Calculated properties

formula; symmetry; functional; remark; energy relative to the composition-weighted average of InS and GaS in their Pnnm forms [meV/atom]
InGa3S4; Pm; WC; doubtful: it includes the strain energy of another functional's geometry; 9.371